Simulation summary

We ran r²SCAN on Ag5Au4Cu2 (P2/m) and found that its electrons per atom (filled shells, Cu 3d) is 9.8, its band centre from the Fermi level (filled shells, Cu 3d) is -2.50 eV, its electrons per atom (filled shells, Ag 4d) is 9.9, its band centre from the Fermi level (filled shells, Ag 4d) is -4.62 eV, its electrons per atom (filled shells, Au 5d) is 9.8 and its band centre from the Fermi level (filled shells, Au 5d) is -4.56 eV.

We ran r²SCAN+rVV10 on GaSbTe3 (P21/m) and found that its electrons per atom (filled shells, Te 5s) is 1.8, its band centre from the valence band top (filled shells, Te 5s) is -11.11 eV, its electrons per atom (filled shells, Te 5p) is 4.2 and its band centre from the valence band top (filled shells, Te 5p) is -2.63 eV.

We ran r²SCAN+rVV10 on C5H6N2S (C2/c) and found that its electrons per atom (filled shells, C 2p) is 2.7, its band centre from the valence band top (filled shells, C 2p) is -4.95 eV, its electrons per atom (filled shells, H 1s) is 0.6, its band centre from the valence band top (filled shells, H 1s) is -7.15 eV, its electrons per atom (filled shells, N 2p) is 3.7 and its band centre from the valence band top (filled shells, N 2p) is -6.14 eV.

We ran r²SCAN on La2Mg4RhAg (Amm2) and found that its electrons per atom (filled shells, La 5d) is 2.7, its band centre from the Fermi level (filled shells, La 5d) is -1.67 eV, its electrons per atom (filled shells, La 4f) is 0.2, its band centre from the Fermi level (filled shells, La 4f) is -1.39 eV, its electrons per atom (filled shells, Rh 4d) is 8.7 and its band centre from the Fermi level (filled shells, Rh 4d) is -2.29 eV.

We ran r²SCAN+U on Ag2Ni2O5 (Fmmm) and found that its electrons per atom (filled shells, Ag 4d) is 9.5, its band centre from the Fermi level (filled shells, Ag 4d) is -3.70 eV, its electrons per atom (filled shells, Ni 3d) is 8.1, its band centre from the Fermi level (filled shells, Ni 3d) is -3.69 eV, its electrons per atom (filled shells, O 2p) is 4.9 and its band centre from the Fermi level (filled shells, O 2p) is -3.71 eV.

We ran r²SCAN on Sc8AsP3Te4 (R-3m) and found that its electrons per atom (filled shells, P 3p) is 4.1, its band centre from the Fermi level (filled shells, P 3p) is -3.53 eV, its electrons per atom (filled shells, Te 5s) is 1.7, its band centre from the Fermi level (filled shells, Te 5s) is -12.24 eV, its electrons per atom (filled shells, Te 5p) is 4.7 and its band centre from the Fermi level (filled shells, Te 5p) is -3.85 eV.

When Co4Ge7Ti4 (I4/mmm) is calculated with r²SCAN, the electrons per atom (filled shells, Ti 3d) is 3.0, the band centre from the Fermi level (filled shells, Ti 3d) is -2.04 eV, the electrons per atom (filled shells, Co 3d) is 8.0, the band centre from the Fermi level (filled shells, Co 3d) is -2.00 eV, the electrons per atom (filled shells, Ge 4s) is 1.4 and the band centre from the Fermi level (filled shells, Ge 4s) is -9.41 eV.

When TiPtGa2 (P4/mmm) is calculated with r²SCAN, the electrons per atom (filled shells, Ti 3d) is 3.0, the band centre from the Fermi level (filled shells, Ti 3d) is -1.98 eV, the electrons per atom (filled shells, Pt 5d) is 8.9, the band centre from the Fermi level (filled shells, Pt 5d) is -3.85 eV, the electrons per atom (filled shells, Ga 4s) is 1.1 and the band centre from the Fermi level (filled shells, Ga 4s) is -7.11 eV.

We ran r²SCAN on TiPd6Te (P4/mmm) and found that its electrons per atom (filled shells, Te 5p) is 4.0 and its band centre from the Fermi level (filled shells, Te 5p) is -4.83 eV.

When Mg(XeF2)2(AsF6)2 (Pbam) is calculated with r²SCAN+rVV10, the electrons per atom (filled shells, As 4s) is 0.6, the band centre from the valence band top (filled shells, As 4s) is -9.60 eV, the electrons per atom (filled shells, As 4p) is 0.9, the band centre from the valence band top (filled shells, As 4p) is -5.80 eV, the electrons per atom (filled shells, Xe 5p) is 4.6 and the band centre from the valence band top (filled shells, Xe 5p) is -1.85 eV.

When LiBaVF6 (C2) is calculated with r²SCAN+U, the electrons per atom (filled shells, Ba 5p) is 5.9, the band centre from the valence band top (filled shells, Ba 5p) is -11.65 eV, the electrons per atom (filled shells, V 3d) is 2.9, the band centre from the valence band top (filled shells, V 3d) is -2.35 eV, the electrons per atom (filled shells, F 2p) is 5.7 and the band centre from the valence band top (filled shells, F 2p) is -4.66 eV.

When ScTi3Sn2N2 (P3m1) is calculated with r²SCAN, the electrons per atom (filled shells, Sn 5p) is 2.9, the band centre from the Fermi level (filled shells, Sn 5p) is -3.62 eV, the electrons per atom (filled shells, N 2p) is 4.2 and the band centre from the Fermi level (filled shells, N 2p) is -5.35 eV.

We ran r²SCAN on Ru2HfSn (P4/mmm) and found that its electrons per atom (filled shells, Sn 5p) is 2.6 and its band centre from the Fermi level (filled shells, Sn 5p) is -4.54 eV.

When Mn4MoNb (F-43m) is calculated with r²SCAN, the electrons per atom (filled shells, Nb 4d) is 4.4, the band centre from the Fermi level (filled shells, Nb 4d) is -2.04 eV, the electrons per atom (filled shells, Mo 4d) is 5.5, the band centre from the Fermi level (filled shells, Mo 4d) is -1.90 eV, the electrons per atom (filled shells, Mn 3d) is 5.7 and the band centre from the Fermi level (filled shells, Mn 3d) is -2.92 eV.

We ran r²SCAN on CInTiV (P-3m1) and found that its electrons per atom (filled shells, Ti 3d) is 2.8, its band centre from the Fermi level (filled shells, Ti 3d) is -2.39 eV, its electrons per atom (filled shells, V 3d) is 3.9, its band centre from the Fermi level (filled shells, V 3d) is -2.44 eV, its electrons per atom (filled shells, In 5s) is 1.1 and its band centre from the Fermi level (filled shells, In 5s) is -5.82 eV.

We ran r²SCAN+rVV10 on Ba4SnTe5 (I4/mmm) and found that its electrons per atom (filled shells, Ba 5p) is 6.0, its band centre from the valence band top (filled shells, Ba 5p) is -12.84 eV, its electrons per atom (filled shells, Sn 5s) is 1.9, its band centre from the valence band top (filled shells, Sn 5s) is -5.84 eV, its electrons per atom (filled shells, Sn 5p) is 1.8 and its electrons per atom (filled shells, Te 5s) is 1.8.